Computed values

P2O5-SiO2 glass with an atomic ratio Si:P of 8:1 (model composition Si32P4O74), one CH4 molecule, lowest-energy interstitial site of one cell, centre 3.27 Å from the nearest pristine host atom, shortest contact with the host H···O 2.67 Å
functional: r²SCAN+rVV10
remark: not checked against measurements; the glass is a bond-switching model
gas insertion energy E_ins (w.r.t. the free gas, negative for binding): -0.37 eV
ZPE correction to E_sol: 0.05 eV

Ru (space group P6_3/mmc), carbon interstitial, minimum-energy position, 6 Ru around C, diamond as the C source
functional: RPBE on rescaled r²SCAN geometries
remark: the same calculation in r2SCAN missed its lab check on heats of solution
E_sol (no ZPE): 1.44 eV

an extra Ga atom in organosilicate glass (SiCOH) with one methyl group to three Si, charge +1, Fermi level at mid-gap, mean over cells' lowest sites
functional: HSE06 on r²SCAN geometries
remark: not checked against measurements; the glass is a bond-switching model
solution energy relative to an isolated Ga atom: -1.59 eV

carbon-bridged OSG (SiCOH) with bridging CH2:O = 1:3 (model Si32C16O48H32), one Ar atom, lowest-energy interstitial site of one cell, centre 2.8 Å from the nearest pristine host atom, shortest contact with the host Ar···H 2.83 Å
functional: r²SCAN+rVV10
remark: not checked against measurements; the glass is a bond-switching model
gas insertion energy E_ins (w.r.t. the free gas, negative for binding): -0.23 eV
ZPE correction to E_sol: 0.00 eV

glassy Si3N4, one Kr atom, lowest-energy interstitial site of one cell, centre 2.24 Å from the nearest pristine host atom, shortest contact with the host Kr···N 2.58 Å
functional: PBE0-D3(BJ) on r²SCAN+rVV10 geometries
remark: not checked against measurements; a learned potential made the glass
gas insertion energy E_ins (w.r.t. the free gas, negative for binding): 3.23 eV

Si27C18O45H54 model of organosilicate glass (SiCOH) with a methyl-to-silicon ratio of 2:3, one CO2 molecule, lowest-energy interstitial site of one cell, centre 2.53 Å from the nearest pristine host atom, shortest contact with the host O···H 2.45 Å
functional: r²SCAN+rVV10
remark: not checked against measurements; the glass is a bond-switching model
gas insertion energy E_ins (w.r.t. the free gas, negative for binding): -0.40 eV
ZPE correction to E_sol: 0.03 eV

ZrN (space group Fm-3m), Li on Zr's site
functional: RPBE on r²SCAN geometries
remark: not checked against measurements
solution energy of Li relative to bulk Li and bulk Zr: 1.00 eV

TiN (space group Fm-3m), Au on N's site, rich limits set by the pure elements or spontaneous vacancies, ignoring other compounds
functional: r²SCAN
remark: not checked against measurements
E_sol(Au), Ti-rich, μ_Au = E_bulk(Au): 5.44 eV
E_sol(Au), N-rich, μ_Au = E_bulk(Au): 7.65 eV